Calculated properties

TlRb$_{3}$O$_{3}$ (space group P2$_{1}$/c, monoclinic) was studied in r2SCAN, where its elastic stiffness constant C$_{46}$ equals 1.5 GPa.
BaP$_{8}$ (space group P-1, triclinic) was studied in r2SCAN, where its elastic stiffness constant C$_{44}$ equals 37.5 GPa, its elastic stiffness constant C$_{55}$ equals 24.5 GPa, its elastic stiffness constant C$_{66}$ equals 29.7 GPa, its elastic stiffness constant C$_{14}$ equals -3.2 GPa, its elastic stiffness constant C$_{15}$ equals -2.0 GPa and its elastic stiffness constant C$_{16}$ equals 2.8 GPa.
Within r2SCAN+rVV10, C$_{9}$H$_{20}$LiN$_{3}$O$_{2}$S (space group P-1, triclinic) is found to have an elastic stiffness constant C$_{45}$ of -1.3 GPa, an elastic stiffness constant C$_{46}$ of -0.7 GPa and an elastic stiffness constant C$_{56}$ of -0.4 GPa.
CuRu$_{3}$Ca$_{2}$Ge$_{4}$ (space group P-4m2, tetragonal) was studied in r2SCAN, where its elastic stiffness constant C$_{11}$ equals 167 GPa, its elastic stiffness constant C$_{12}$ equals 56.4 GPa, its elastic stiffness constant C$_{13}$ equals 80.3 GPa, its elastic stiffness constant C$_{33}$ equals 151 GPa, its elastic stiffness constant C$_{44}$ equals 51.0 GPa and its elastic stiffness constant C$_{66}$ equals 48.7 GPa.